First-principles data

Calculations on tetragonal (P42/nmc) Hf0.5Zr0.5O2 with Ga on 6.25% of the cation sites and compensating vacancies on 1.56% of the O sites (clamped to the polar phase's (111) plane at +1% biaxial strain, in its own lowest orientation, one quasi-random Hf15Zr15Ga2O63 cell) with r²SCAN+rVV10 (remark: this method missed its lab check; the tetragonal cell is distorted, and is tetragonal only on average) yield an energy relative to the polar Pca21 film of 12.7 meV per formula unit.
Calculations on the reaction Ru(EtCp)2 → C14H17Ru* + H* (by C-H scission; Ru(EtCp)2 = bis(ethylcyclopentadienyl)ruthenium) at a full inhibitor layer of 1-hexyne (bound by BuCCH → C6H9* + ½ H2; 6.1 per nm²) on bare Cu(111) (1.48 nm² cell, gas at 10 Pa) with transition-state theory on r²SCAN+rVV10 (remark: not checked against measurements; a surface atom is drawn up, over an unknown barrier; from a constrained structure, not a true saddle; the final products' energy is unknown; with estimated vibrations) yield a log10 of the net rate per site in s⁻¹, ignoring competing reactions (150 °C) of -45.7, a log10 of the net rate per site in s⁻¹, ignoring competing reactions (250 °C) of -37.1 and a log10 of the net rate per site in s⁻¹, ignoring competing reactions (350 °C) of -31.2.
Calculations on formation of cyclo[CCH2CH2CCHCH2CH2CH]* and H* from cyclo[CCH2CH2CHCHCH2CH2CH]* on the Ir(211) facet with harmonic transition-state theory on rev-vdW-DF2 (remark: this method missed its lab check on barriers) yield a log10 of the forward rate constant in s⁻¹ (200 °C) of 11.1, a log10 of the forward rate constant in s⁻¹ (300 °C) of 11.4, a log10 of the forward rate constant in s⁻¹ (400 °C) of 11.6 and a log10 of the backward rate constant in s⁻¹ (300 °C, per site at unit coverages) of 7.4.
Calculations on Cl at a vacancy trap on the Mo sublattice of Al1 Mo3 (space group Pm-3n) (Cl with 3 Al and 6 Mo neighbors) with RPBE on rescaled r²SCAN geometries (remark: not checked against measurements) yield a binding energy of interstitial Cl to the vacancy (positive if they attract, without zero-point energy) of 5.48 eV and a binding energy of interstitial Cl to the vacancy (positive if they attract, with zero-point energy from r2SCAN) of 5.51 eV.